Relaxed structures from a DFT study of these cases:
- an N vacancy with added H near the interface of Si3N4 on the polar faces of GaN
- an N vacancy near the interface of Si3N4 on the polar faces of GaN

They can include metastable forms and reference structures, such as a clean host or a free molecule. Learned potentials proposed many of the starting structures, and made any amorphous part.

A periodic cell (Ga75H22N145Si50, charge -1, net moment 1 μB), relaxed in r2SCAN:
292
Lattice="11.4786 0 0 -0.4415 11.4701 0 -0.2932 -0.2245 23.9293" pbc="T T T"
H 7.227 10.291 0.029
N 10.163 1.247 0.435
N 0.032 6.645 0.535
N 9.176 4.419 0.683
N 1.684 0.444 0.824
N 6.988 1.975 0.785
N 3.831 2.73 0.841
N 0.758 3.585 0.827
N 6.129 4.992 0.77
N 3.055 5.789 0.849
N 2.166 8.869 0.821
N 10.537 9.646 0.774
N 4.291 11.111 0.788
N 8.299 7.366 0.928
N 5.26 8.091 0.89
N 7.412 10.413 1.013
Ga 8.733 2.508 1.252
Ga 10.133 7.85 1.346
Ga 9.231 10.983 1.311
Ga 6.525 0.285 1.45
Ga 0.402 1.691 1.352
Ga 5.688 3.179 1.409
Ga 10.944 4.889 1.418
Ga 4.746 6.274 1.416
Ga 1.782 7.042 1.359
Ga 0.839 10.195 1.38
Ga 3.363 0.917 1.46
Ga 2.578 4.103 1.464
Ga 7.843 5.571 1.467
Ga 3.912 9.351 1.489
Ga 6.994 8.622 1.564
N 0.358 1.743 3.327
N 8.794 2.505 3.263
N 10.967 4.834 3.336
N 1.693 7.094 3.342
N 10.105 7.849 3.305
N 9.22 10.938 3.288
N 6.53 0.198 3.398
N 3.471 0.951 3.404
N 5.651 3.261 3.365
N 2.569 4.008 3.402
N 7.873 5.552 3.382
N 4.811 6.319 3.382
N 3.907 9.368 3.407
N 0.816 10.126 3.352
N 6.999 8.614 3.464
Ga 1.68 0.45 3.99
Ga 10.093 1.236 3.982
Ga 7.011 1.996 3.958
Ga 3.897 2.736 4.026
Ga 0.803 3.509 3.994
Ga 9.211 4.266 3.98
Ga 6.099 5.03 4.018
Ga 3.02 5.81 3.984
Ga -0.051 6.604 4.008
Ga 8.352 7.337 4.016
Ga 2.12 8.864 4.02
Ga 10.531 9.648 3.971
Ga 7.457 10.43 4.005
Ga 5.225 8.086 4.056
Ga 4.342 11.159 4.056
N 10.101 1.209 5.945
N 7.007 1.974 5.924
N 0.817 3.499 5.948
N 9.22 4.262 5.931
N 3.02 5.798 5.946
N 10.535 9.638 5.931
N 1.692 0.446 5.96
N 3.9 2.734 5.975
N 6.112 5.024 5.959
N -0.059 6.576 5.953
N 8.345 7.336 5.956
N 5.226 8.091 5.988
N 2.133 8.867 5.97
N 7.457 10.406 5.955
N 4.345 11.151 6
Ga 6.563 0.196 6.601
Ga 3.449 0.956 6.625
Ga 0.385 1.721 6.619
Ga 8.767 2.472 6.569
Ga 5.673 3.228 6.582
Ga 2.58 4.016 6.603
Ga 10.991 4.781 6.575
Ga 7.886 5.541 6.553
Ga 4.78 6.296 6.592
Ga 1.714 7.079 6.597
Ga 10.11 7.867 6.592
Ga 7.004 8.618 6.571
Ga 3.895 9.364 6.617
Ga 0.813 10.142 6.625
Ga 9.221 10.897 6.605
N 8.765 2.456 8.518
N 5.666 3.207 8.531
N 11.015 4.778 8.525
N 7.883 5.538 8.494
N 4.782 6.282 8.537
N 1.722 7.076 8.543
N 10.118 7.885 8.541
N 6.997 8.611 8.515
N 6.553 0.171 8.566
N 3.453 0.949 8.584
N 0.4 1.71 8.593
N 2.588 4.007 8.565
N 3.896 9.342 8.56
N 0.825 10.132 8.601
N 9.222 10.879 8.568
Ga 9.231 4.258 9.068
Ga 6.109 4.994 9.116
Ga -0.049 6.586 9.139
Ga 8.341 7.34 9.09
Ga 5.24 8.066 9.144
Ga 10.101 1.195 9.182
Ga 6.998 1.957 9.18
Ga 3.901 2.732 9.222
Ga 0.843 3.495 9.237
Ga 3.016 5.789 9.211
Ga 2.141 8.842 9.237
Ga 7.452 10.375 9.192
Ga 4.326 11.124 9.185
Ga 1.715 0.426 9.29
Ga 10.556 9.653 9.287
N 9.246 4.262 10.979
N 8.348 7.337 11.004
N 10.092 1.188 11.12
N 6.108 4.952 11.056
N -0.058 6.618 11.066
N 5.26 8.024 11.086
N 4.291 11.071 11.127
N 7.001 1.935 11.157
N 3.901 2.736 11.184
N 0.841 3.503 11.239
N 3.01 5.792 11.165
N 2.161 8.809 11.202
N 7.445 10.358 11.17
N 1.737 0.406 11.281
N 10.572 9.702 11.335
Ga 7.884 5.522 11.525
Ga 10.974 4.842 11.633
Ga 6.493 0.125 11.722
Ga 8.801 2.505 11.657
Ga 4.813 6.234 11.719
Ga 10.076 7.869 11.735
Ga 7.017 8.546 11.704
Ga 5.676 3.2 11.77
Ga 1.67 7.033 11.842
Ga 3.95 9.258 11.765
Ga 3.508 0.944 11.874
Ga 0.363 1.687 11.857
Ga 2.607 4.036 11.927
Ga 9.151 10.958 11.874
Ga 0.944 10.085 12.023
H 0.24 1.513 13.398
N 8.045 5.527 13.387
H 3.835 1.117 13.463
N 9.062 2.84 13.502
N 6.128 -0.041 13.561
N 10.801 5.181 13.578
N 5.024 6.087 13.627
N 9.884 7.736 13.642
N 7.018 8.173 13.6
N 2.929 4.281 13.81
N 1.359 7.142 13.774
N 4.091 8.65 13.775
N 5.575 3.131 13.879
N 9.059 -0.05 13.957
H 0.004 4.529 13.992
Si 9.173 4.463 13.988
Si 8.318 7.101 13.993
N 1.609 9.81 13.989
H 6.54 3.405 14.098
H 4.279 9.595 14.146
Si 5.529 7.58 14.248
Si -0.274 6.839 14.287
Si 4.537 4.639 14.364
H 0.451 2.647 14.471
Si 2.403 8.32 14.504
H 9.344 10.905 14.499
Si 5.612 1.316 14.564
Si 6.991 11.174 14.63
Si 8.882 1.667 14.704
N 0.542 3.387 15.174
N 7.283 1.378 15.255
Si 2.152 3.926 15.284
Si 0.935 10.589 15.282
H 8.255 6.743 15.425
N 1.545 0.8 15.523
N 9.172 4.287 15.672
N 10.714 10.623 15.732
N 4.687 0.468 15.919
N 10.107 1.815 15.937
N 3.356 2.762 15.865
N 10.974 6.886 16.029
N 5.851 7.666 15.957
N 6.672 10.188 15.96
N 4.667 4.871 16.093
Si 10.586 3.458 16.165
H 9.01 5.11 16.237
N 2.893 8.033 16.181
Si -0.078 0.8 16.303
Si 3.043 1.19 16.291
N 1.889 5.296 16.403
Si 7.244 8.636 16.51
Si 9.647 7.777 16.921
Si 4.485 7.938 16.923
N 1.356 10.029 16.924
Si 5.318 10.873 16.933
Si 4.514 3.384 16.996
H 6.402 2.104 17.062
Si 0.417 5.821 17.14
Si 3.399 5.445 17.203
Si -0.287 10.218 17.361
N 4.307 9.582 17.55
N 10.998 4.27 17.588
Si 2.576 9.153 17.622
N 5.68 2.398 17.725
N 2.618 1.373 17.939
H 6.744 6.089 17.886
N -0.102 0.344 18.037
N 10.361 8.967 18.025
N 9.313 6.531 18.071
N 4.077 6.721 18.115
N 6.87 0.157 18.193
N 3.46 4.044 18.2
N 7.081 8.81 18.222
H 2.113 0.617 18.375
H 8.741 2.148 18.631
N 0.572 6.785 18.586
Si 7.88 6.031 18.816
Si 2.654 2.763 18.938
Si 7.376 10.402 18.932
Si 10.026 3.925 19.038
N 9.636 2.236 19.108
Si 5.91 1.306 19.153
N 8.323 4.459 19.324
Si 10.518 6.573 19.347
Si 10.371 0.726 19.428
N 2.112 8.869 19.354
N 8.98 10.722 19.54
Si 10.112 9.347 19.704
Si 4.264 6.306 19.837
Si 6.496 8.161 19.77
N 1.263 3.054 19.946
Si 1.579 7.291 19.944
N 4.968 -0.03 19.954
N 3.78 2.344 20.14
N 10.888 5.025 20.053
N 5.411 4.93 20.177
N 2.543 5.886 20.258
N 7.476 6.881 20.29
N 9.876 7.808 20.339
N 4.883 7.955 20.3
N 6.38 2.504 20.371
Si 7.097 4.066 20.442
N 6.628 9.796 20.356
N 2.139 0.344 20.508
Si 1.086 4.683 20.592
Si 1.721 10.087 20.603
N -0.024 9.914 20.666
Si 3.768 0.776 20.8
Si 4.878 3.4 20.767
Si 4.772 9.773 20.826
Si 1.125 1.627 21.05
N 10.986 0.97 21.136
H -0.367 10.742 21.17
Si 8.682 7.398 21.496
H 0.167 8.262 21.544
N 0.695 7.39 21.567
N 3.133 9.906 21.692
Si 7.25 10.133 21.95
N 8.352 0.321 22.159
N 7.356 4.321 22.176
N 0.751 4.849 22.301
N 8.195 8.779 22.339
N 4.509 3.664 22.424
N 9.534 6.049 22.371
N 5.518 10.181 22.427
H 7.563 0.856 22.547
N 4.071 0.967 22.476
Si 9.801 1.282 22.509
N 1.673 2.332 22.528
N 10.112 3.058 22.516
H 5.495 6.14 22.575
Si -0.173 6.26 22.649
Si 8.961 4.416 22.842
Si 0.372 3.375 23.037
Si 5.783 4.742 22.955
Si 4.038 10.858 22.975
Si 3.419 2.431 23.052
H 1.931 8.642 23.729
H 10.175 9.406 23.682
H 7.945 7.289 23.848
H 5.006 7.919 23.799

A periodic cell (Ga75H22N145Si50, charge +1, net moment 1 μB), relaxed in r2SCAN:
292
Lattice="11.4786 0 0 -0.4415 11.4701 0 -0.2932 -0.2245 23.9293" pbc="T T T"
H 7.257 10.293 0.012
N 10.166 1.226 0.444
N 0.041 6.622 0.548
N 9.189 4.399 0.687
N 1.692 0.426 0.832
N 7.001 1.962 0.793
N 3.852 2.709 0.832
N 0.771 3.558 0.839
N 6.142 4.977 0.76
N 2.171 8.852 0.829
N 10.544 9.629 0.781
N 4.319 11.083 0.769
N 3.063 5.771 0.862
N 8.309 7.351 0.926
N 5.269 8.073 0.889
N 7.424 10.398 1.002
Ga 8.743 2.495 1.252
Ga 10.139 7.835 1.348
Ga 9.237 10.965 1.315
Ga 6.54 0.269 1.445
Ga 3.38 0.895 1.443
Ga 0.41 1.671 1.36
Ga 5.701 3.168 1.406
Ga 10.957 4.866 1.421
Ga 4.757 6.256 1.41
Ga 1.791 7.024 1.367
Ga 0.845 10.178 1.382
Ga 2.592 4.079 1.462
Ga 7.852 5.556 1.462
Ga 3.921 9.334 1.486
Ga 7.002 8.611 1.555
N 0.353 1.736 3.335
N 8.795 2.501 3.27
N 10.965 4.828 3.34
N 10.102 7.843 3.311
N 9.217 10.933 3.296
N 6.531 0.192 3.397
N 3.471 0.943 3.396
N 5.652 3.257 3.366
N 2.567 3.998 3.404
N 7.872 5.546 3.382
N 4.811 6.313 3.383
N 1.688 7.086 3.351
N 3.905 9.361 3.406
N 0.811 10.12 3.358
N 6.999 8.609 3.46
Ga 1.679 0.446 3.982
Ga 10.089 1.232 3.987
Ga 7.01 1.992 3.953
Ga 3.897 2.729 4.019
Ga 0.799 3.505 3.994
Ga 9.208 4.264 3.981
Ga 6.098 5.026 4.016
Ga 3.019 5.803 3.978
Ga -0.057 6.598 4.014
Ga 8.347 7.332 4.015
Ga 2.116 8.859 4.016
Ga 10.527 9.643 3.972
Ga 7.453 10.423 4.003
Ga 4.34 11.154 4.047
Ga 5.224 8.081 4.051
N 6.996 1.984 5.926
N 9.204 4.273 5.936
N 3.004 5.803 5.945
N 10.517 9.643 5.936
N 1.674 0.454 5.958
N 10.082 1.22 5.954
N 3.887 2.74 5.972
N 0.795 3.508 5.953
N 6.102 5.03 5.961
N -0.081 6.581 5.964
N 8.331 7.342 5.96
N 5.213 8.094 5.989
N 2.114 8.873 5.969
N 7.443 10.41 5.959
N 4.329 11.157 5.993
Ga 6.546 0.206 6.587
Ga 3.431 0.963 6.612
Ga 0.368 1.729 6.619
Ga 8.751 2.488 6.576
Ga 5.659 3.238 6.578
Ga 2.562 4.021 6.592
Ga 10.968 4.788 6.589
Ga 7.871 5.55 6.559
Ga 4.766 6.297 6.586
Ga 1.695 7.084 6.591
Ga 10.089 7.876 6.599
Ga 6.99 8.621 6.571
Ga 3.878 9.37 6.601
Ga 0.794 10.15 6.617
Ga 9.205 10.908 6.603
N 8.741 2.492 8.533
N 5.644 3.229 8.533
N 10.973 4.794 8.549
N 7.859 5.563 8.505
N 4.757 6.286 8.537
N 1.686 7.09 8.541
N 6.974 8.623 8.524
N 3.864 9.357 8.545
N 6.526 0.193 8.553
N 3.422 0.965 8.572
N 0.37 1.728 8.598
N 2.554 4.017 8.555
N 10.085 7.904 8.558
N 0.792 10.15 8.598
N 9.199 10.906 8.57
Ga 9.188 4.292 9.114
Ga 6.095 5.011 9.127
Ga -0.082 6.604 9.147
Ga 8.314 7.352 9.116
Ga 5.201 8.08 9.117
Ga 10.069 1.226 9.188
Ga 6.974 1.978 9.174
Ga 3.874 2.748 9.204
Ga 0.812 3.513 9.238
Ga 2.982 5.799 9.19
Ga 2.107 8.86 9.219
Ga 7.425 10.401 9.167
Ga 4.295 11.141 9.16
Ga 1.686 0.444 9.282
Ga 10.524 9.676 9.284
N 9.176 4.328 11.046
N 10.043 1.239 11.132
N 6.971 1.96 11.146
N 6.093 4.976 11.079
N 2.96 5.803 11.141
N -0.107 6.647 11.083
N 8.311 7.369 11.054
N 5.199 8.043 11.06
N 7.41 10.397 11.142
N 4.249 11.092 11.101
N 3.865 2.755 11.164
N 0.796 3.53 11.243
N 2.108 8.835 11.184
N 1.695 0.431 11.278
N 10.525 9.735 11.347
Ga 7.824 5.583 11.644
Ga 6.945 8.601 11.638
Ga 6.451 0.155 11.689
Ga 8.751 2.553 11.693
Ga 10.933 4.868 11.653
Ga 4.755 6.242 11.68
Ga 3.893 9.285 11.735
Ga 3.473 0.966 11.85
Ga 5.639 3.21 11.758
Ga 1.639 7.056 11.822
Ga 10.051 7.906 11.759
Ga 0.324 1.714 11.858
Ga 2.572 4.049 11.918
Ga 9.104 11.003 11.862
Ga 0.903 10.111 12.019
H 3.824 1.133 13.448
H 0.174 1.524 13.395
N 6.083 -0.033 13.518
N 6.894 8.264 13.545
N 8.942 2.936 13.551
N 10.744 5.22 13.595
N 7.994 5.697 13.591
N 4.964 6.081 13.577
N 1.332 7.15 13.744
N 9.871 7.81 13.731
N 4.002 8.671 13.741
N 5.558 3.122 13.836
N 2.926 4.252 13.792
N 9.02 -0.016 13.93
H -0.057 4.556 14.014
Si 8.252 7.332 13.977
N 1.527 9.825 13.979
H 6.529 3.362 14.069
Si 9.123 4.551 14.077
H 4.221 9.607 14.12
Si 5.408 7.588 14.168
Si 4.537 4.619 14.338
Si -0.269 6.837 14.303
H 0.413 2.671 14.44
Si 5.536 1.3 14.53
Si 2.333 8.343 14.498
H 9.303 10.948 14.479
Si 6.94 11.184 14.584
Si 8.815 1.703 14.713
N 0.523 3.412 15.14
N 7.223 1.362 15.242
Si 2.163 3.877 15.263
Si 0.885 10.623 15.277
N 1.484 0.836 15.499
N 9.189 4.352 15.749
N 3.366 2.712 15.837
N 10.677 10.627 15.779
N 4.639 0.419 15.889
N 10.065 1.837 15.923
N 5.664 7.613 15.877
N 6.587 10.158 15.878
N 4.722 4.803 16.065
N -0.328 6.796 16.053
Si 10.592 3.462 16.172
N 2.783 8.049 16.184
H 9.002 8.307 16.184
Si -0.125 0.82 16.308
Si 3.005 1.154 16.28
H 9.073 5.159 16.35
N 1.971 5.223 16.4
Si 7 8.574 16.367
Si 4.36 7.904 16.904
N 1.384 10.129 16.921
Si 5.279 10.851 16.91
H 6.437 2.028 17.025
Si 4.552 3.308 16.962
Si 10.062 7.696 17.059
Si 3.473 5.363 17.193
Si 0.535 5.706 17.181
Si -0.249 10.279 17.402
N 4.285 9.547 17.539
N 11.067 4.198 17.614
Si 2.539 9.183 17.628
N 5.716 2.327 17.689
H 6.86 6.058 17.803
N 2.623 1.345 17.931
N 6.891 0.095 18.145
N -0.1 0.389 18.051
N 9.44 6.501 18.094
N 4.077 6.673 18.091
N 7.146 8.738 18.086
N 10.566 8.958 18.117
N 3.529 3.981 18.188
H 2.14 0.591 18.39
N 0.637 6.703 18.61
H 8.711 2.142 18.731
Si 7.967 6.015 18.775
Si 7.43 10.343 18.849
Si 2.698 2.723 18.936
Si 5.951 1.262 19.13
Si 10.069 3.876 19.062
N 9.633 2.206 19.152
N 8.378 4.446 19.308
Si 10.598 6.498 19.417
N 2.102 8.852 19.354
Si 10.379 0.702 19.456
N 9.026 10.664 19.515
Si 6.529 8.112 19.692
Si 4.303 6.259 19.82
Si 10.188 9.319 19.772
N 5.008 -0.072 19.931
N 1.323 3.02 19.961
Si 1.637 7.254 19.961
N 3.839 2.294 20.118
N 10.943 4.954 20.089
N 5.456 4.895 20.153
N 7.53 6.862 20.231
N 4.922 7.917 20.242
N 6.436 2.475 20.337
N 2.6 5.846 20.279
N 6.679 9.737 20.276
Si 7.138 4.05 20.418
N 9.936 7.765 20.357
N 2.174 0.311 20.501
Si 1.15 4.638 20.624
Si 1.75 10.06 20.63
Si 4.928 3.358 20.747
Si 3.81 0.735 20.786
Si 4.812 9.732 20.785
N 0.013 9.883 20.773
N 11.015 0.939 21.149
Si 1.16 1.592 21.055
H -0.324 10.715 21.272
Si 8.713 7.361 21.483
N 0.74 7.34 21.574
H 0.228 8.224 21.565
N 3.179 9.866 21.678
Si 7.289 10.092 21.894
N 8.387 0.282 22.129
N 7.383 4.301 22.16
N 0.793 4.815 22.328
N 8.225 8.746 22.312
N 4.545 3.628 22.403
N 9.562 6.015 22.368
N 5.567 10.148 22.375
H 7.581 0.817 22.478
N 4.11 0.932 22.462
Si 9.819 1.258 22.512
N 1.701 2.294 22.536
N 10.136 3.028 22.525
H 5.515 6.115 22.556
Si -0.144 6.222 22.662
Si 8.983 4.386 22.841
Si 5.807 4.718 22.94
Si 3.454 2.399 23.04
Si 0.398 3.338 23.048
Si 4.088 10.822 22.952
H 1.935 8.622 23.737
H 10.181 9.389 23.689
H 7.959 7.273 23.845
H 5.014 7.899 23.799

A periodic cell (Ga75H22N145Si50, charge +2), relaxed in r2SCAN:
292
Lattice="11.4786 0 0 -0.4415 11.4701 0 -0.2932 -0.2245 23.9293" pbc="T T T"
H 7.214 10.291 0.034
N 10.164 1.243 0.459
N 0.011 6.612 0.531
N 9.173 4.41 0.698
N 1.684 0.432 0.819
N 6.992 1.962 0.788
N 3.844 2.716 0.846
N 0.758 3.571 0.829
N 6.114 4.981 0.776
N 3.045 5.774 0.834
N 2.159 8.854 0.825
N 10.535 9.633 0.78
N 4.3 11.095 0.792
N 8.294 7.352 0.922
N 5.257 8.079 0.894
N 7.412 10.402 1.016
Ga 8.73 2.5 1.268
Ga 10.124 7.839 1.347
Ga 9.229 10.967 1.318
Ga 0.409 1.678 1.365
Ga 5.694 3.166 1.419
Ga 10.943 4.87 1.428
Ga 4.732 6.265 1.418
Ga 1.771 7.025 1.351
Ga 0.837 10.183 1.381
Ga 6.529 0.274 1.461
Ga 3.364 0.9 1.459
Ga 2.581 4.089 1.463
Ga 7.831 5.564 1.47
Ga 3.907 9.335 1.492
Ga 6.99 8.611 1.563
N 0.354 1.733 3.333
N 8.79 2.497 3.272
N 10.961 4.823 3.342
N 1.684 7.082 3.336
N 10.098 7.839 3.306
N 9.214 10.929 3.293
N 6.527 0.189 3.405
N 3.466 0.94 3.402
N 5.65 3.252 3.37
N 2.564 3.998 3.399
N 7.866 5.543 3.384
N 4.802 6.311 3.381
N 3.901 9.358 3.408
N 0.809 10.118 3.352
N 6.995 8.604 3.464
Ga 1.676 0.439 3.986
Ga 10.089 1.226 3.983
Ga 7.006 1.987 3.96
Ga 3.893 2.726 4.019
Ga 0.799 3.5 3.992
Ga 9.203 4.26 3.98
Ga 6.091 5.024 4.015
Ga 3.012 5.802 3.977
Ga -0.057 6.596 4.008
Ga 8.345 7.328 4.014
Ga 2.113 8.854 4.012
Ga 10.527 9.639 3.967
Ga 7.451 10.418 4.003
Ga 5.22 8.078 4.051
Ga 4.335 11.149 4.052
N 10.091 1.204 5.945
N 7 1.97 5.924
N 0.806 3.493 5.946
N 9.209 4.259 5.932
N 3.011 5.794 5.939
N 10.525 9.633 5.93
N 1.682 0.44 5.957
N 3.892 2.728 5.967
N 6.104 5.02 5.958
N -0.071 6.572 5.955
N 8.337 7.332 5.957
N 5.218 8.086 5.985
N 2.122 8.863 5.963
N 7.448 10.399 5.956
N 4.334 11.146 5.997
Ga 7.876 5.539 6.548
Ga 6.552 0.191 6.587
Ga 3.437 0.952 6.61
Ga 0.375 1.713 6.608
Ga 8.758 2.468 6.561
Ga 5.663 3.225 6.569
Ga 2.573 4.011 6.583
Ga 10.98 4.776 6.567
Ga 4.771 6.292 6.58
Ga 1.707 7.075 6.584
Ga 10.098 7.864 6.586
Ga 6.995 8.611 6.565
Ga 3.885 9.357 6.602
Ga 0.803 10.136 6.613
Ga 9.211 10.893 6.596
N 8.753 2.455 8.514
N 5.655 3.208 8.521
N 2.578 4.004 8.544
N 10.999 4.773 8.523
N 7.872 5.542 8.495
N 4.773 6.28 8.528
N 1.714 7.076 8.532
N 10.105 7.886 8.544
N 6.987 8.607 8.517
N 3.883 9.339 8.549
N 6.539 0.17 8.554
N 3.435 0.948 8.572
N 0.385 1.702 8.586
N 0.811 10.13 8.596
N 9.209 10.88 8.564
Ga 9.211 4.256 9.056
Ga 6.097 4.994 9.099
Ga -0.054 6.584 9.111
Ga 8.33 7.339 9.089
Ga 5.223 8.066 9.126
Ga 10.086 1.196 9.172
Ga 6.983 1.957 9.159
Ga 3.889 2.731 9.195
Ga 0.838 3.486 9.205
Ga 3.007 5.784 9.183
Ga 2.129 8.844 9.219
Ga 7.436 10.378 9.169
Ga 4.308 11.123 9.156
Ga 1.702 0.423 9.276
Ga 10.542 9.658 9.268
N 9.216 4.264 10.979
N 6.096 4.956 11.047
N -0.056 6.615 11.044
N 8.342 7.345 11.029
N 10.07 1.194 11.121
N 6.981 1.938 11.136
N 3.005 5.783 11.139
N 5.238 8.03 11.078
N 4.263 11.075 11.099
N 3.884 2.736 11.162
N 0.836 3.493 11.203
N 2.142 8.818 11.192
N 7.421 10.367 11.153
N 1.716 0.405 11.283
N 10.551 9.709 11.334
Ga 7.858 5.522 11.515
Ga 8.769 2.503 11.644
Ga 10.97 4.824 11.557
Ga 6.464 0.136 11.689
Ga 5.657 3.201 11.746
Ga 4.795 6.235 11.697
Ga 10.102 7.871 11.695
Ga 6.985 8.566 11.667
Ga 3.929 9.27 11.748
Ga 3.493 0.951 11.829
Ga 0.346 1.693 11.843
Ga 1.685 7.032 11.798
Ga 2.594 4.033 11.902
Ga 9.12 10.963 11.851
Ga 0.925 10.086 12.02
H 0.202 1.54 13.386
N 8.041 5.572 13.416
N 6.04 -0.048 13.51
H 3.866 1.164 13.462
N 8.984 2.85 13.512
N 10.808 5.122 13.493
N 5.007 6.089 13.606
N 9.95 7.698 13.647
N 7.004 8.184 13.597
N 1.405 7.108 13.741
N 5.538 3.136 13.825
N 2.918 4.272 13.792
Si 8.349 7.174 13.832
N 4.062 8.665 13.772
H -0.005 4.453 13.907
Si 9.17 4.463 13.943
N 8.972 -0.063 13.96
N 1.528 9.789 14.001
H 6.506 3.36 14.077
H 4.269 9.61 14.137
Si -0.192 6.736 14.202
Si 5.49 7.581 14.225
Si 4.536 4.63 14.333
Si 5.465 1.302 14.492
H 0.449 2.631 14.472
Si 2.38 8.328 14.498
H 9.238 10.884 14.514
Si 6.873 11.201 14.602
Si 8.787 1.648 14.686
N 7.18 1.396 15.201
N 0.529 3.381 15.171
Si 2.164 3.887 15.261
Si 0.853 10.57 15.3
N 1.447 0.791 15.512
H 8.384 6.777 15.479
N 9.232 4.468 15.663
N 3.335 2.725 15.843
N 10.632 10.591 15.808
N 4.578 0.444 15.893
N 10.021 1.823 15.918
N 5.768 7.66 15.942
H 8.382 8.618 15.924
N 6.443 10.245 15.912
N -0.414 6.542 15.954
Si 10.551 3.431 16.118
N 4.713 4.813 16.066
N 2.811 8.022 16.195
Si -0.164 0.789 16.313
Si 2.963 1.162 16.271
Si 9.451 6.042 16.288
N 1.983 5.232 16.43
Si 7.026 8.756 16.458
Si 4.404 7.935 16.921
N 1.323 10.054 16.939
Si 5.198 10.911 16.946
H 6.434 2.054 17.046
Si 4.536 3.317 16.952
Si 0.506 5.611 17.122
Si 3.497 5.383 17.21
Si -0.308 10.227 17.422
N 10.995 4.215 17.554
Si 2.512 9.149 17.644
N 4.233 9.569 17.579
N 5.7 2.358 17.691
N 2.586 1.347 17.925
H 6.701 5.893 17.929
N 9.15 6.565 17.86
N -0.136 0.385 18.05
N 4.094 6.696 18.107
N 6.839 0.148 18.182
N 3.528 3.994 18.198
N 7.103 8.844 18.168
H 2.078 0.602 18.376
N 10.635 9.021 18.372
Si 7.852 6 18.836
N 0.291 6.388 18.826
Si 10.3 7.433 18.756
Si 2.722 2.712 18.931
Si 7.389 10.435 18.919
Si 10.144 4.039 19.066
Si 5.9 1.315 19.153
N 9.743 2.362 19.203
N 1.97 8.794 19.39
Si 10.404 0.801 19.465
H 8.768 2.343 19.488
N 8.471 4.541 19.463
N 8.986 10.817 19.591
Si 6.513 8.195 19.716
N -0.139 5.279 19.781
Si 4.308 6.332 19.833
N 5 -0.076 19.966
N 1.383 3.034 19.995
Si 10.145 9.529 19.985
N 3.92 2.264 20.06
Si 1.511 7.269 20.122
N 5.442 4.934 20.18
N 7.475 6.902 20.243
N 6.468 2.523 20.345
N 2.576 5.908 20.273
N 9.808 7.896 20.296
N 4.904 7.974 20.263
N 6.678 9.794 20.348
N 2.16 0.318 20.499
Si 7.146 4.096 20.488
Si 1.296 4.665 20.635
Si 1.718 10.068 20.696
Si 3.8 0.73 20.8
Si 4.933 3.381 20.75
Si 4.807 9.766 20.828
N -0.007 9.922 21.033
Si 1.165 1.604 21.082
N 11.02 0.978 21.181
Si 8.686 7.37 21.47
H -0.259 10.768 21.549
N 0.688 7.396 21.679
H 0.226 8.311 21.721
N 3.159 9.877 21.703
Si 7.278 10.111 21.957
N 8.373 0.302 22.187
N 7.347 4.335 22.21
N 0.722 4.809 22.262
N 9.544 6.003 22.307
N 8.225 8.752 22.336
N 4.509 3.641 22.396
N 5.545 10.157 22.427
N 4.087 0.944 22.473
Si 9.809 1.273 22.546
N 10.104 3.051 22.518
H 7.593 0.813 22.624
N 1.698 2.315 22.552
H 5.459 6.131 22.58
Si -0.196 6.223 22.65
Si 8.954 4.4 22.865
Si 0.376 3.348 23.043
Si 5.762 4.737 22.967
Si 4.067 10.838 22.986
Si 3.441 2.407 23.063
H 1.926 8.627 23.733
H 10.172 9.392 23.688
H 7.939 7.285 23.842
H 5.001 7.906 23.804
